First-principles data

r2SCAN+rVV10 gives a HfB2(11-20) (P6/mmm)/SrMg2As2(10-11) (P-3m1) stack a shortest distance across of 2.21 Å and an interface dipole of 1.66 eV.
r2SCAN+rVV10 with HSE06 band edges predicts that a ZnGa2Se4(100) (I-4)/Ga2AsP(001) (P-4m2) [zincblende (100)] stack has a valence offset (film less substrate) of -1.34 eV and a conduction offset (film less substrate) of -0.668 eV.
r2SCAN+rVV10 predicts that a Ta(110) (Im-3m)/As(0001) (R-3m) stack has a work of separation of 2.09 J/m², a shortest distance across of 2.51 Å and a contact potential of 0.534 eV.
r2SCAN+rVV10 gives an Au2O3(010) (Fdd2)/GaP(110) (F-43m) stack a work of separation of 3.02 J/m², a shortest distance across of 1.92 Å and an interface dipole of 0.602 eV.
r2SCAN+rVV10 with HSE06 band edges predicts that a CaSnO3(001) (Pnma)/Si3N4(10-10) (P6_3/m) stack has a valence offset (film less substrate) of -2.03 eV and a conduction offset (film less substrate) of -3.61 eV.
r2SCAN+rVV10 with HSE06 band edges predicts that the Ni2Si(100) (Pnma)/CaF2(111) (Fm-3m) interface (remark: this method failed a lab check: a barrier's change between two metals on one substrate) has an electron barrier of 3.09 eV and a hole barrier of 6.40 eV.
HSE06 + spin-orbit coupling predicts that the MgS/Zn0.5625Mg0.4375S0.375Se0.625 heterojunction, coherently strained to (110)-oriented ZnSe0.8125Te0.1875 has an electron barrier from the first layer into the second of -0.424 eV, a hole barrier from the first layer into the second of -1.03 eV, a computed first layer's gap of 4.36 eV and a computed second layer's gap of 2.91 eV.
r2SCAN+rVV10 predicts that an InSbS3(001) (Pnma)/In6S7(001) (P2_1/m) stack has a work of separation of 0.491 J/m², a shortest distance across of 2.90 Å and an interface dipole of -0.748 eV.
r2SCAN+rVV10 predicts that a Gd3BiO3(20-1) (C2/m)/BaSnO3(100) (Pm-3m) stack, coincidence cell 3 has a work of separation of 2.01 J/m², a shortest distance across of 2.21 Å and an interface dipole of 0.707 eV.
r2SCAN+rVV10 with HSE06 band edges gives the TiAl(101) (P4/mmm)/SrMg2Sb2(0001) (P-3m1) interface, coincidence cell 2 (remark: this method failed a lab check: a barrier's change between two metals on one substrate) an electron barrier of 0.424 eV and a hole barrier of 0.870 eV.
r2SCAN+rVV10 predicts that a Cu2GeTe3(101) (Imm2)/GaS(0001) (P6_3/mmc) stack (remark: this method failed a lab check: work of separation) has a work of separation of 0.315 J/m².
DFT-r2SCAN gives orthorhombic CdSc2O4 (cadmium scandium oxide) [Pnma, orthorhombic] a net magnetic moment of 0.00 μB per atom.